With CCSD(T)//ωB97X-D3(BJ), we obtain for the gas-phase dissociative electron attachment e⁻ + AsH2(OSiMe3) → AsH2⁻ + OSiMe3 (remark: not checked against measurements) a thermochemical threshold Eth(0 K) of 2.28 eV.
Calculations on a phosphorus atom occupying an indium lattice site (P_{In}) in bixbyite indium oxide (C2-symmetric In site, charge +2, no free-carrier scattering, 1e20 defects/cm³) with HSE06 (partly with r²SCAN force constants) + T-matrix and Boltzmann transport (remark: the same calculation in r2SCAN missed its lab check on dopants that give free carriers; the defect's scattering is probably a little low) yield a κ_lat at 300 K with the defect modeled as a pure force-constant perturbation of 7.87 W/m·K.
Calculations on Ca on Ir's site in Ir (Fm-3m) with r2SCAN meta-GGA yield a relaxation volume V_rel calculated with a supercell of 216 lattice sites of 6.1 Å^3, a d_min(defect–Ir) of 2.77 Å and a Bader charge of the Ca defect atom of 1.21 e.
With r2SCAN meta-GGA, we obtain for an isolated 1.86 nm thick (111) slab of cubic copper (Cu) (Fm-3m, No. 225) (9 atomic layers, with 9 F atoms/nm² adsorbed in an ordered layer on the top face, 300 K, current along [10-1], by projection on atomic spheres) a fraction of the ballistic conductance carried by the adsorbed F atoms of 1.3 %, a ballistic conductance projected onto layer 1 from the top, normalized to the total of 9.4 %, a ballistic conductance projected onto layer 2 from the top, normalized to the total of 10.5 %, a ballistic conductance projected onto layer 3 from the top, normalized to the total of 11.2 %, a ballistic conductance projected onto layer 4 from the top, normalized to the total of 11.3 % and a ballistic conductance projected onto layer 5 from the top, normalized to the total of 11.4 %.
With r²SCAN+rVV10, we obtain for the reaction O-H* + Hf(OtBu)4 → O-Hf(OtBu)3* + tBuOH (Hf(OtBu)4 = tetrakis(tert-butoxo)hafnium) at a full inhibitor layer of ethanol (bound by EtOH + OH* → C2H5O* + H2O; 5.9 per nm²) on amorphous HfO₂ with 6.7 OH/nm² (1.19 nm² cell) (remark: not checked against measurements; a lower path may exist; crowded by its periodic images; from a constrained structure, not a true saddle; one patch of a glass that a learned potential made) an activation energy Ea referenced to the adsorbed state of 5.43 eV.
Calculations on SiMe3(OH) adsorbed on Ru(0001), with a quarter layer of O in hcp hollows (2×2) (coverage 0.99 per nm², intact) with r²SCAN+rVV10 (remark: not checked against measurements) yield an adsorption energy, negative when adsorption is favourable of -1.33 eV.
Calculations on an anatase cell of 8 TiO₂ units with 1 Sr and 2 Ta occupying Ti positions (lowest arrangement found, stress-free, space group P1) with r²SCAN+rVV10 (remark: not checked against measurements) yield a max. O displacement from ideal site of 0.84 Å.
With ωB97M-V//ωB97X-D3(BJ), we obtain for WF₄(AsH₃)⁺ formation from gas-phase WOF₄(AsH₃) (e⁻ + WOF₄(AsH₃) → WF₄(AsH₃)⁺ + O + 2e⁻) (remark: not checked against measurements) a thermochemical threshold Eth(0 K) of 14.70 eV.